Formula	Symmetry	Method	Result
BaGeRuO6	P312	DFT-r2SCAN	volume 14.4 Å³ per atom
K4TlF5 (potassium thallium fluoride)	I4/m	r2SCAN shifted to the HSE06 gap	refractive index at long wavelengths 1.55; electronic permittivity 2.41; refractive index at 589 nm 1.57; birefringence at long wavelengths 0.014; birefringence at 589 nm 0.018; Abbe number 37
FeRhIr2 intermetallic	I-4m2	DFT-r2SCAN	bulk modulus 290 GPa
MnPd5Pt6 intermetallic	Immm	DFT-r2SCAN	largest spin moment within a sphere 4.09 μB